[DFT-LDA] WPt3Cu2 (101) [P4/mmm], 5.4 Å slab: electronic DOS in a window of about ±0.2 eV centered on the Fermi energy = 0.748 states/eV per atom
[r2SCAN meta-GGA] ordered Ta1.5Nb0.5CN [P-6m2], neutral carbon vacancy, 32-atom host supercell: mean outward displacement of first-shell atoms from the defect site = 0.046 angstrom, maximum change in position of a host atom = 0.050 angstrom
[HSE06 hybrid DFT] Ti2Ru3Ga (110) [P4/mmm], 8.6 Å slab (remark: doubtful: it includes the strain energy of another functional's geometry): γ_surf = 2.69 J/m²
[DFT-LDA] TiW2 [Fd-3m], neutral antisite titanium on the tungsten sublattice, in the titanium-rich limit, using a cell of 24 atoms (remark: doubtful: it includes the strain energy of another functional's geometry): energy of formation = 0.06 eV